Calculated properties

* atomic B on the Si-terminated tetragonal WSi2(112) surface, 1.2 B atoms/nm², most stable site: r²SCAN+rVV10 on rescaled rev-vdW-DF2 geometries (remark: the same calculation in rev-vdW-DF2 missed its lab check on pure metals; metastable, as a structure with a displaced host atom lies lower) adsorption energy (B taken from gaseous BH3 minus 3/2 H2, negative if exothermic) 0.25 eV
* B* on Al/Co-terminated CoAl(110), 1.5 B atoms/nm², most stable site: rev-vdW-DF2 (remark: this method missed its lab check on pure metals) adsorption energy (B taken from gaseous BH3 minus 3/2 H2, negative if exothermic) -0.97 eV
* one N2 molecule on free-standing graphene with a 16-atom hole (four rings, fused as in pyrene) whose 10 rim atoms are replaced by O: rev-vdW-DF2 on r²SCAN+rVV10 geometries (remark: r2SCAN+rVV10 missed its lab check on the few such cases measured) adsorption energy (in its physisorption well, negative if bound) -0.103 eV
* one H2O molecule on free-standing monolayer h-BN with a 13-atom hole (the three rings about one B) whose 9 rim atoms each carry one H: r²SCAN+rVV10 (remark: r2SCAN+rVV10 missed its lab check on the few such cases measured) adsorption energy (in its physisorption well, negative if bound) -0.320 eV, barrier to pass through the sheet from its physisorption well 0.031 eV
* atomic B on the Si-terminated C49-TiSi2(021) surface, axes a < c < b, 1.2 B atoms/nm², most stable site: BEEF-vdW on rescaled rev-vdW-DF2 geometries (remark: the same calculation in rev-vdW-DF2 missed its lab check on pure metals; the real surface would probably be partly covered by its own adatoms) adsorption energy (B taken from gaseous BH3 minus 3/2 H2, negative if exothermic) -0.61 eV
* clean InN(10-10), reaction GaH(g) → GaH* (adsorption of a growth species), 1.61 nm² cell: rev-vdW-DF2//r²SCAN+rVV10 (remark: not checked against measurements) adsorption energy (negative if bound) -2.62 eV
* one Ne atom on free-standing monolayer 1H-MoSe2 with one Se vacancy in the upper face: r²SCAN+rVV10 (remark: r2SCAN+rVV10 missed its lab check on the few such cases measured) adsorption energy (in its physisorption well on the upper side, negative if bound) -0.086 eV